First-principles data

Within HSE06, a near-interfacial As vacancy in the Al₂O₃/InAs(001) heterostructure (In-terminated substrate) (distance into InAs from interface 1 of 2.0 Å, interface 1 being the upper (001) face of InAs with cation termination, against Al₂O₃, neighbours 4 In) (remark: one site in one model; the defect moves or rebonds away from this site) is found to have a net spin moment (charge state -1) of 0.00 μB and a shortest distance across the vacancy, In-In (charge state -1) of 2.84 Å. Within HSE06, an O vacancy near the interface of nitrided SiO2 on 4H-SiC(11-20) (2-coordinated site (all Si) in amorphous SiO₂, 3.4 Å away from interface 1) (remark: one site in one model) is found to have a net spin moment (charge state 0) of 0.00 μB and a shortest distance across the vacancy, Si-Si (charge state 0) of 2.46 Å.